Calculated properties

(0001) cleavage through a layer of interstitial H in hexagonal silicon carbide (P63mc) (4H polytype, 6.1 H per nm² or 1 per 2 primitive cells of the plane, neutral cell, cut between atomic planes 1.89 Å apart, with Si outermost on one side and C on the other) was studied in r2SCAN (remark: not checked against measurements; may depend on the slab's thickness), where its change in unrelaxed cleavage energy per H atom with respect to the pristine crystal equals -4.32 eV.